Computed values

According to r²SCAN+rVV10, a surface Zn atom (bonded to 4 O; 1.3 Å below the adsorbate-free surface's top heavy atom) beside intact adsorbed SiMe3(NMe2) on hydroxylated wz-ZnO(0001) (5.6 μ-OH nm⁻²) (surface coverage 0.92 nm⁻²) (remark: the slab has an unscreened polarization field; a bond of the surface opens) has a shortest bond length Zn-O of 1.96 Å and a longest bond length Zn-O of 2.04 Å.